First-principles data

LAK on r2SCAN geometries predicts that an O atom (bonded to 1 In and 3 Zn at 1.90 to 2.44 Å) in amorphous In-Zn oxide (In:Zn = 1:3) (defect-free, quenched sample 7) (remark: such values missed their lab check; a learned potential made the glass) has a ¹⁷O NMR quadrupolar coupling parameter C_Q of 3.00 MHz. r²SCAN predicts that an O atom (bonded to 2 In and 2 Ga; 3.84 Å from the defect) at interstitial H (charge +1; as a hydroxyl; nearest metals Ga at 2.3 Å, Zn at 2.3 Å, Ga at 2.4 Å, Ga at 2.5 Å and In at 2.8 Å) in amorphous oxide with a metal composition of In:Ga:Zn = 1:4:1 (remark: such values missed their lab check; a learned potential made the glass) has a ¹⁷O NMR quadrupolar coupling parameter C_Q of 2.39 MHz and an asymmetry parameter η of the electric field gradient tensor of 0.71. r2SCAN with semicore states predicts that an O atom (bonded to 3 Ga at 1.84 to 1.92 Å) in gallium zinc oxide (amorphous, 5 Ga per 1 Zn) (pristine, quenched model 6) (remark: such values missed their lab check; a learned potential made the glass) has a ¹⁷O NMR quadrupolar coupling parameter C_Q of 6.71 MHz. LAK on r2SCAN geometries gives an O atom (bonded to 4 Ga; 3.67 Å from the defect) at interstitial H (charge -1; as a hydroxyl; nearest metals Ga at 2.4 Å, Ga at 2.5 Å, Ga at 2.7 Å, Ga at 3.3 Å and Ga at 3.3 Å) in Ga₂O₃ with an amorphous structure (remark: such values missed their lab check; a learned potential made the glass; metals trap two of the electrons; includes a lasting rearrangement of the glass; the sign means little, as η is near 1) a ¹⁷O NMR quadrupolar coupling parameter C_Q of 1.76 MHz. LAK on r2SCAN geometries predicts that an O atom (bonded to 3 In and 1 Zn; 3.24 Å from the defect) at an O vacancy (charge +2; the missing O was bonded to 2 In and 2 Zn; nearest metals Zn at 2.2 Å, In at 2.2 Å, Zn at 2.6 Å, In at 2.6 Å and Ga at 3.3 Å) in amorphous oxide with a metal composition of In:Ga:Zn = 5:1:6 (remark: such values missed their lab check; a learned potential made the glass) has a ¹⁷O NMR quadrupolar coupling parameter C_Q of 3.59 MHz. HSE06 on r2SCAN geometries gives an O atom (bonded to 3 In and 1 Zn; 2.91 Å from the defect) at interstitial H (charge -1; as H on metal; nearest metals In at 1.9 Å, In at 2.0 Å, Zn at 2.9 Å, In at 3.1 Å and In at 3.1 Å) in indium zinc oxide (amorphous, 2 In per 1 Zn) (remark: such values missed their lab check; a learned potential made the glass; usually not the lowest form at this charge) a ¹⁷O NMR quadrupolar coupling parameter C_Q of -2.40 MHz. HSE06 on r2SCAN geometries predicts that an O atom (bonded to 1 In and 2 Ga; 3.97 Å from the defect) at an O vacancy holding two H (charge +2; as one H on metal and a hydroxyl; the missing O was bonded to 3 Ga; nearest metals Ga at 2.0 Å, Ga at 2.1 Å, Ga at 2.3 Å, Ga at 2.8 Å and Ga at 3.1 Å) in indium gallium oxide (amorphous, 1 In per 2 Ga) (remark: such values missed their lab check; a learned potential made the glass) has a ¹⁷O NMR quadrupolar coupling parameter C_Q of 6.26 MHz. r2SCAN with semicore states gives an O atom (bonded to 2 Ga and 1 Zn at 1.81 to 1.98 Å) in gallium zinc oxide (amorphous, 1 Ga per 1 Zn) (pristine, quenched model 3) (remark: such values missed their lab check; a learned potential made the glass) a ¹⁷O NMR quadrupolar coupling parameter C_Q of 5.14 MHz.